clean W(110) vs. amorphous InGaZnO4 with 6.9 OH/nm², initial uptake of tetrakis(dimethylamido)hafnium after the inhibitor aniline (100 Pa; a layer with a one-molecule gap in each cell wherever it stays), under 10 Pa of precursor
functional: transition-state theory on optB88-vdW//r²SCAN+rVV10 (no better than guessing on published processes)
remark: r2SCAN+rVV10 missed its lab check on sticking probabilities; first steps on ideal surfaces, not a film's selectivity; one patch of a glass that a learned potential made; the slab has a lower form; this approach missed its lab check on selectivity; uptake on InGaZnO4 may be too low; uptake on W(110) may be too high
log10 of the uptake rate on W(110) over that on InGaZnO4 (150 °C): 7.6
log10 of the uptake rate on W(110) over that on InGaZnO4 (250 °C): 8.1